Crystal	Case	Functional	Remark	Result
the reaction Ru(C6H6)(tmm)* → Ru(C6H6)* + tmm* on Ru(0001) precovered with 10.1 O per nm²	1.59 nm² cell, tmm: trimethylenemethane	harmonic transition-state theory on RPBE//rev-vdW-DF2	the path may rise further; only an estimate, as no saddle converged; may be too fast, as any rise to the separated fragments isn't counted	decadic logarithm of the reactive sticking coefficient at 300 °C in the absence of blocking by the layer -15.2
initially clean rutile GeO₂(110) with 8.4 adsorbed HCl molecules per nm²	removal of one surface atom as GeCl4(g), 1.07 nm² supercell	RPBE//r²SCAN+rVV10	not checked against measurements; an upper bound; sensitive to the slab's thickness	E_removal (easiest site found, any ligands from the surface) -2.10 eV